DFT results

We ran r2SCAN on a Ga atom (neighbours O at 1.85, 1.86 and 1.87 Å; nearest metal Ga at 2.95 Å; 1.8 Å from the defect) with the most spin in its sphere at an O vacancy (charge +1; the missing O was bonded to 1 Ga and 3 Zn; nearest metals Ga at 1.8 Å, Zn at 2.5 Å, Zn at 2.5 Å, Zn at 2.7 Å and Zn at 3.7 Å) in low-density amorphous InGaZnO₄ (5.24 g/cm³) (remark: a learned potential made the glass; this form is never the stable one in HSE06) and found that its s-orbital spin population in the atom's PAW sphere is 0.134 electrons, its p-orbital spin population in the atom's PAW sphere is 0.123 electrons and its net spin of d character in the atom's projector augmented-wave sphere is 0.002 electrons.